Simulation summary

r2SCAN+rVV10 predicts that the etch step (*Si)2(*SiH)SiH + H2O(g) + H2O(g) → (*Si)2(*SiH)Si(OH) + H2(g) + H2O(g) (H2O replacing H, with a second H2O as the proton's relay) on silicon (100)-(2×1) with a single hydrogen on each dimer atom (A = 1.18 nm² per surface cell) has a lower bound on the transition state's imaginary frequency of 739 cm-1.

r2SCAN+rVV10 predicts that the etch step *Ga + *OH + HF(g) + HF(g) → *Ga-F + HF(g) + H2O(g) (HF turning OH into H2O, with a second HF as the proton's relay, with its F going to Ga) on amorphous InGaZnO₄ with an OH coverage of 6.9 nm⁻² (A = 1.16 nm² per surface cell) (remark: one patch of a glass that a learned potential made; the saddle covers only a later part of the step; the surface is metastable, as it has a lower form) has a lower bound on the transition state's imaginary frequency of 45 cm-1.

r2SCAN+rVV10 predicts that the reaction Si2H6(g) + H* → SiH3* + SiH4(g) (exchange with a surface group; the molecule's Si atom gives one of its own H atoms to the leaving group, and takes the surface's) at a surface Si atom on H-covered Si(001)-2×1, with one P atom just under the site (lateral cell area of 2.36 nm²) has a lower bound on the transition state's imaginary frequency of 56 cm-1.

r2SCAN+rVV10 gives the etch step (*Ge)3GeH + HF(g) + NH3(g) → (*Ge)3GeF + H2(g) + NH3(g) (HF replacing H, with NH3 as the proton's relay) on Ge(111), with one H on each top Ge atom (1.25 nm² cell) a lower bound on the transition state's imaginary frequency of 612 cm-1.